## NaZn4P3 (R-3m)
r²SCAN results
density-of-states mass of the electrons: 1.58 mₑ
electron mass in the lightest direction: 0.26 mₑ
electron mass in the heaviest direction: 0.45 mₑ
electrons' distance to the next band at their edge: 1.15 eV
density-of-states mass of the holes: 1.09 mₑ
hole mass in the lightest direction: 0.39 mₑ

## Rb2LiInI6 (Fm-3m)
r2SCAN+rVV10 results
density-of-states mass of the electrons: 0.26 mₑ
electron mass in the lightest direction: 0.28 mₑ
electron mass in the heaviest direction: 0.28 mₑ
electrons' distance to the next band at their edge: 3.31 eV
density-of-states mass of the holes: 4.60 mₑ
hole mass in the lightest direction: 1.12 mₑ